Simulation summary

NaRuO(AsO₄) [C2/c, no. 15] by r2SCAN meta-GGA → E_f -1.5 eV atom⁻¹
Zr₄TaNbN₆ [R3m, no. 160] by r2SCAN meta-GGA → E_f -1.7 eV atom⁻¹
ScGeS₃ [R3̄, no. 148] by r2SCAN+rVV10 → E_f -1.2 eV atom⁻¹
Sn(OH)Br [I-4] by r2SCAN+rVV10 → E_f -1.1 eV atom⁻¹
Be4SiN4 [Pmm2] by r2SCAN meta-GGA → E_f -1.2 eV atom⁻¹
SnGeO [Ama2, no. 40] by r2SCAN+rVV10 → E_f -0.9 eV atom⁻¹
Ti₉PbSi₂C₆ [P6₃/mcm, no. 193] by r2SCAN meta-GGA → E_f -0.9 eV atom⁻¹
NaTiHg [P2₁/m, no. 11] by r2SCAN meta-GGA → E_f -0.1 eV atom⁻¹
Mn₂Re₄O₁₆(O₂)·12H₂O [P1̄, no. 2] by r2SCAN+rVV10 → E_f -1.3 eV atom⁻¹
MoBr₃ [P6₃/mcm, no. 193] by r2SCAN+U+rVV10 → E_f -0.9 eV atom⁻¹ [experiment: MoBr3 (phase not stated): formation enthalpy = -284 kJ/mol (298 K)]
GeTcO4 [Cmmm] by r2SCAN meta-GGA → E_f -1.7 eV atom⁻¹
AuSbS₃ [P2₁/m, no. 11] by r2SCAN+rVV10 → E_f -0.2 eV atom⁻¹
Bi₂PoTeSe [P2/m, no. 10] by r2SCAN+D4 → E_f -0.3 eV atom⁻¹
InSbO3 [P-43m] by r2SCAN+rVV10 → E_f -1.6 eV atom⁻¹
GeTa₂O₇ [P4₂/mmc, no. 131] by r2SCAN+rVV10 → E_f -2.5 eV atom⁻¹
Pr₃CoO₆ [Cmc2₁, no. 36] by r2SCAN+U → E_f -3.0 eV atom⁻¹
SrCuMn₂O₅ [Pbcn, no. 60] by r2SCAN+U → E_f -2.0 eV atom⁻¹
Ga₂Ge₃Bi₅ [Pm, no. 6] by r2SCAN+rVV10 → E_f 0.0 eV atom⁻¹
Lu2HgSiO6 [C2/c] by r2SCAN+rVV10 → E_f -3.0 eV atom⁻¹
Cr₂W₂O₉ [R3̄c, no. 167] by r2SCAN meta-GGA → E_f -2.3 eV atom⁻¹
TlCoO₂ [Cmc2₁, no. 36] by r2SCAN meta-GGA → E_f -1.0 eV atom⁻¹
SrTa₃O₄ [Amm2, no. 38] by r2SCAN meta-GGA → E_f -2.5 eV atom⁻¹
Zn₃Mo₂N₄ [P3̄m1, no. 164] by r2SCAN meta-GGA → E_f -0.4 eV atom⁻¹
La₂VO₅ [I4₁/amd, no. 141] by r2SCAN+U → E_f -3.2 eV atom⁻¹
Ca₂PtP₄ [P2₁/c, no. 14] by r2SCAN meta-GGA → E_f -1.0 eV atom⁻¹
Cu2ZnFeAl3Te8 [Cmm2] by r2SCAN+rVV10 → E_f -0.4 eV atom⁻¹
SrMg₄O₅ [P2₁/m, no. 11] by r2SCAN meta-GGA → E_f -2.9 eV atom⁻¹
Mo₄CP₂ [Pbam, no. 55] by r2SCAN meta-GGA → E_f -0.4 eV atom⁻¹
CaIn₂TiO₆ [Pca2₁, no. 29] by r2SCAN meta-GGA → E_f -2.6 eV atom⁻¹
V8Mn12C5 [Pmmm] by r2SCAN meta-GGA → E_f -0.2 eV atom⁻¹
MgMn₂Rh₂P₄ [P2₁/m, no. 11] by r2SCAN+rVV10 → E_f -0.6 eV atom⁻¹
V₉Os₃Ir₂B₂₂ [P6̄m2, no. 187], spin-unpolarized by r2SCAN meta-GGA → E_f -0.6 eV atom⁻¹